DFT results

Task: estimate the DFT-r2SCAN result for amorphous gallium zinc oxide (Ga:Zn = 5:1 in atomic ratio) with interstitial oxygen (defect charge -1, three O–Ga bonds of 1.84, 1.92 and 2.11 Å) (remark: a learned potential made the glass).
Answer: Bader charge of that O -1.26 e

Q: What does r2SCAN with semicore states give for an O atom (bonded to 1 In, 1 Ga and 1 Zn at 1.82 to 2.08 Å) in amorphous InGaZnO4 of low density (5.24 g/cm³) (defect-free, quenched sample 7) (remark: such values missed their lab check; a learned potential made the glass)?
A: The quadrupole coupling C_Q of ¹⁷O is 4.31 MHz.

Q: What does DFT-r2SCAN give for an extra Ru atom in amorphous Ta2N (relaxed from the largest voids, mean over sites) (remark: not checked against measurements; a learned potential made the glass; the glass settled further at some sites)?
A: The solution energy (against bulk Ru) is 0.15 eV.

Task: estimate the rev-vdW-DF2 result for H₂O₂ adsorbed on Rh(111) with a precoverage of 6.0 CH₃C nm⁻² (lateral cell area: 1.01 nm²).
Answer: net Bader charge on the adsorbate -0.09 e, work function change on adsorption 0.24 eV and highest harmonic wavenumber of the adsorbate 3294 cm-1

Task: estimate the DFT-r2SCAN result for P in an interstitial position in cubic IrAl (#221) (energetically preferred site, P with 2 Al and 4 Ir neighbors) (remark: the real crystal is probably full of vacancies, unlike this ideal one).
Answer: vibrational energy ħω of P in the fixed host (lowest of three modes) 45 meV, vibrational energy ħω of P in the fixed host (middle of three modes) 62 meV and vibrational energy ħω of P in the fixed host (highest of three modes) 64 meV

Task: estimate the PBEsol ΔSCF on r2SCAN+rVV10 geometries result for a C atom (in C2H6Ga; bonded to 3 H and Ga) of the adsorbed product of the step GaMe3 → GaMe2* + Me* on clean Mo(110) (adsorbed at an areal density of 0.89/nm²) (remark: its lab check passed, but had no case like this; the product may have lower forms).
Answer: core-level C 1s binding energy (from the Fermi level, calibrated to one measured line) 283.52 eV

Q: What does DFT-HSE06 give for Ag at a substitutional site in diamond cubic Si (#227) (lowest-energy structure taken separately for each charge) (remark: the spin is unsure)?
A: The change in formation energy at a hydrostatic volume change of -1.5% (charge -1, Fermi level at the valence band top) is 30 meV, the change in formation energy at a hydrostatic volume change of +1.5% (charge -1, Fermi level at the valence band top) is -33 meV, the change in formation energy at -2% biaxial strain in the (001) plane in the most favourable orientation (charge -1, Fermi level at the valence band top) is -230 meV, the change in formation energy at +2% biaxial strain in the (001) plane in the most favourable orientation (charge -1, Fermi level at the valence band top) is -527 meV, the change in formation energy at -1% strain under uniaxial stress along [110] in the most favourable orientation (charge -1, Fermi level at the valence band top) is -119 meV and the change in formation energy at +1% strain under uniaxial stress along [110] in the most favourable orientation (charge -1, Fermi level at the valence band top) is -124 meV.

Task: estimate the HISS result for an O vacancy near the interface of amorphous Al2O3 on amorphous SiO2 (3.1 Å into the amorphous SiO2 from interface 1, at a site bonded to 2 Si) (remark: one site in one model; a metastable level in HSE06; includes a wider rearrangement of the stack; the same calculation in HSE06 missed its lab check).
Answer: transition level above valence band of amorphous Al2O3 (+2/+1) 3.22 eV and transition level above valence band of amorphous Al2O3 (+1/0) 1.97 eV

Q: What does r2SCAN+rVV10 give for the reaction Al-N + HF → Al-F + H-N of one molecule with one Al-N bond in AlN glass (at one 1.86 Å bond picked as typical, with the attacked Al bonded to 4 N, and the leaving N to 4 Al at angles of 84°, 112° and 136° to the bond, before the molecule comes) (remark: a learned potential made the glass)?
A: The Bader charge of the attacked Al is 2.40 e and the Bader charge of the leaving N is -2.38 e.

Q: What does PBE0-D3(BJ)//ωB97X-D3(BJ) give for the AsBr₂ + Br⁻ channel of DEA to gaseous AsBr₃ (remark: not checked against measurements)?
A: The thermochemical threshold energy at 0 K is -0.69 eV.

Task: estimate the r2SCAN on r2SCAN+rVV10 geometries result for a Cl atom (in ClGa; bonded to Ga) of reacted GaCl3 (split into ClGa (on Ru) and 2 × Cl (on Ru)) on clean Ru(0001) (adsorbed at an areal density of 0.99/nm²) (remark: other products may be lower).
Answer: Bader charge of Cl (ground state) -0.55 e

Task: estimate the ωB97M-V without VV10//ωB97X-D3(BJ) result for gaseous Si(SiH3)Cl (name: chloro(silyl)silicon).
Answer: dipole moment 1.00 D

Task: estimate the PBE0-D3(BJ) result for the gas-phase reaction MnCp(CO)2(SMe2) → MnCp(CO)2 + Me2S.
Answer: Mn-S distance to the leaving ligand in the reactant 2.244 Å, total Wiberg-Mayer bond order to the leaving ligand 0.50, relaxed force constant of the bond that breaks 139 N/m, Bader charge on the leaving ligand in the reactant 0.11 e and electronic dissociation energy to unrelaxed fragments 177 kJ/mol

Q: What does HISS give for Sb on Ge's site next to a vacancy of Ge in diamond-cubic Ge (Fd-3m) (net spin 2 μB at charge -1 and 1 μB at charge -2) (remark: the spin is unsure; such values missed their lab check)?
A: The vertical emission energy if radiative (electron capture at charge -1) is 0.33 eV, the vertical photoionization energy (electron release from charge -2) is 0.60 eV, the vertical emission energy if radiative (hole capture at charge -2) is 0.47 eV and the vertical photoionization energy (hole release from charge -1) is 0.73 eV.

Q: What does transition-state theory on rev-vdW-DF2//r2SCAN+rVV10 give for the reaction AcOH → OAc* + H* (by O-H scission, opening one of the surface's Si-O bonds; AcOH = acetic acid) on methylated a-SiO₂ representing SiOCH, with surface densities of 2.8 nm⁻² for Si-CH₃ and 1.4 nm⁻² for OH (1.45 nm² slab cell, gas phase at 10 Pa) (remark: this method missed its lab check on sticking probabilities; a lower, reacted state exists; one patch of a glass that a learned potential made; the product can fall back, so it assumes a further step that takes 1 s; the slab may have a lower form; with estimated vibrations)?
A: The log10 of the net rate per site in s⁻¹, ignoring competing reactions (150 °C) is -17.2, the log10 of the net rate per site in s⁻¹, ignoring competing reactions (250 °C) is -16.6, the log10 of the net rate per site in s⁻¹, ignoring competing reactions (350 °C) is -16.3 and the log10 of the net rate per site in s⁻¹, ignoring competing reactions (450 °C) is -16.0.

Q: What does ωB97M-V/SMD//B3LYP-D4 give for the aqueous cleavage of the Si-O bond of Si(OSiH3)(OH)2-OH (a cluster model of SiO2) by HF2⁻ (3 further explicit waters, etchant at 1 mol/L, associative path) (remark: this method missed its lab check; the change with temperature is unreliable)?
A: The Gibbs energy barrier at 80 °C (largest rise from the reactants or any minimum reached first) is 57.6 kJ/mol and the log10 of the Eyring rate per bond in s⁻¹ (80 °C, 1 mol/L of etchant) is 4.3.